Calculated properties

| formula | symmetry | case | theory | magnetic moment per atom [μ_B/atom] |
|---|---|---|---|---|
| Fe2GaN | P21 | - | PBEsol | 0.47 |
| rhombohedral Ca$_6$CoNiTi$_2$O$_{12}$ | R32 | - | PBE | 0.23 |
| Co3Ni4Cu3 | P3m1 | -1% biaxial strain in the (0001) plane | r2SCAN | 0.79 |
| hexagonal Y$_3$Cr$_6$Co$_7$C$_2$ | P6/mmm | - | PBE | 0.26 |
| orthorhombic NbMn | Cmmm | - | WC | 0.35 |
| monoclinic CoCr$_2$O$_5$ | P2$_1$ | - | PBE+U | 0.00 |
| YCrSeO6 | P-31c | - | PBE+U | 0.33 |
| trigonal NiCo$_5$Pd$_2$ | P3m1 | - | PBE | 1.22 |
| cubic Mn$_2$CoNi | Fm-3m | external pressure of 6 GPa | PBEsol | 2.19 |
| hexagonal MoReS$_2$Se$_2$ | P-6m2 | - | PBEsol | 0.00 |
| trigonal CdMnSeTe | P3m1 | keeping the CdZnSeTe lattice | PBE | 1.25 |
| FeCoO4 | - | sheet, +1% biaxial strain in its plane | PBE+U | 0.83 |
| cubic MnS$_2$ | Pa-3 | ferromagnetic configuration | PBEsol | 0.33 |
| FeCr2S2Se2 | C2/m | - | PBE | 0.29 |
| tetragonal Mn$_5$CdTe | P4/mmm | - | r2SCAN | 0.00 |
| monoclinic Na$_2$CuF$_4$ | P2$_1$/c | +1% uniaxial strain parallel to [010] | PBE | 0.14 |
| trigonal Ir$_3$Co$_7$ | P3m1 | external pressure of 10 GPa | rev-vdW-DF2 | 1.11 |
| Fe7Co | Immm | +1% biaxial strain in the (001) plane, other dimensions held | PBEsol | 2.24 |
| Gd3TaO7 | C2221 | - | PBE+U | 1.91 |
| tetragonal Fe$_4$AuC$_2$P | I4/mcm | - | PBE | 1.06 |
| orthorhombic Mg$_2$FeV$_2$O$_8$ | Cmce | - | PBE+U | 0.31 |
| Sr2HfRuO6 | C2/m | +0.5% biaxial strain in the (100) plane | PBE | 0.20 |
| orthorhombic Fe$_2$PdPt$_3$Ni$_2$ | Cmmm | - | r2SCAN | 1.26 |
| Fe3Co3Mg2C2 | P4mm | - | LDA | 0.49 |